Ge4SeS3 (P-1), Sr on Ge's site, an ordered alloy, on the 2i site with 3 S neighbours at a mean 2.44 Å
functional: DD-RSH-CAM
only stable charge: 0.00 e

sphalerite-type CdTe, Ca substituting for Cd (Ca_Cd)
functional: DD-RSH-CAM
only stable charge: 0.00 e

monoclinic As2Se3 (C2/m), Er substituting for As (Er_As), 4i Wyckoff site, 6 Se neighbours, mean distance 2.68 Å
functional: r²SCAN+rVV10 with HSE06 band edges
remark: the carriers may be the host's own; a further charge may be stable; this method missed its lab check
only stable charge: 0.00 e

zinc-blende GaP (F-43m), interstitial Pd
functional: r²SCAN with HSE06 band edges
remark: a lower state may be missing; a further charge may be stable
only stable charge: 0.00 e

InAl3P4 (P-43m), Ce on Al's site, an ordered alloy
functional: DD-RSH-CAM
remark: not checked against measurements
only stable charge: 0.00 e

cubic ordered Ga0.875Al0.125As (F-43m), Sc substituting for Al (Sc_Al), chemically ordered alloy
functional: r²SCAN with HSE06 band edges
only stable charge: 0.00 e

luzonite Ga0.75Al0.25As, Er substituting for Ga (Er_Ga), chemically ordered alloy
functional: DD-RSH-CAM
only stable charge: 0.00 e

cadmoselite (CdSe), Ba substituting for Cd (Ba_Cd)
functional: HSE06
remark: a further charge may be stable
only stable charge: 0.00 e

wurtzite CdS, Ca substituting for Cd (Ca_Cd)
functional: HSE06
only stable charge: 0.00 e

antimonselite (Sb2Se3), Al substituting for Sb (Al_Sb), Wyckoff 4c, CN = 5 (Se), d_avg = 2.84 Å
functional: r²SCAN+rVV10 with HSE06 band edges
remark: a further charge may be stable
only stable charge: 0.00 e

monoclinic BiSbTe3 (P2/m), Ar interstitial (Ar_i), chemically ordered alloy
functional: DD-RSH-CAM
remark: a lower state may be missing; this method missed its lab check
only stable charge: 0.00 e

trigonal YOF, Li interstitial (Li_i)
functional: r²SCAN with HSE06 band edges
remark: the carriers may be the host's own; a lower state may be missing; a further charge may be stable
only stable charge: 1 e

anatase (TiO2), Hf substituting for Ti (Hf_Ti)
functional: HSE06
remark: a further charge may be stable
only stable charge: 0.00 e